Simulation summary

Q: What does HSE06 hybrid DFT give for V_O with 2 N substituted for 2 adjacent O near the amorphous SiO2/amorphous InGaZnO4 interface (model 2) (2.3 Å deep in a-InGaZnO4, measured from interface 1) (remark: one site in one model; its depth differs with its charge; this method missed its lab check)?
A: The isotropic N-14 hyperfine coupling of the atom with the most spin (charge state +3) is 13.2 MHz.